DFT results

LDA predicts that MgCd3SeTe2S (No. 6) has a computed band gap of 0.25 eV.
r2SCAN+SOC predicts that AuInTe2 (P1) (+1.6% biaxial strain in the (001) plane) has a computed band gap of 0.93 eV.
HSE gives RbCdYCl6 (P312) a computed band gap of 5.58 eV.
rVV10 gives Pt3TeSSe4 (No. 156) a density of states within about 0.2 eV of the Fermi level of 0.316 states/eV per atom, a shear modulus (Hill average) of 29.83 GPa, a Young's modulus (Hill average) of 75.64 GPa, an elastic constant C11 of 154.6 GPa, an elastic constant C12 of 52.66 GPa and an elastic constant C13 of 36.28 GPa.
HISS predicts that TaPd2Zn (No. 123) has a volume of 15.0 Å³/atom.
HSE predicts that TiWCAs (No. 186) has an energy of formation of -0.57 eV/atom.
GGA-PBEsol predicts that Ta3MoCo2 (No. 42) has a lowest optical phonon at the zone centre (negative if imaginary) of 100.5 cm⁻¹.
r²SCAN predicts that PbFCl-type LaSeF (P4/nmm) has an energy of formation of -3.36 eV/atom.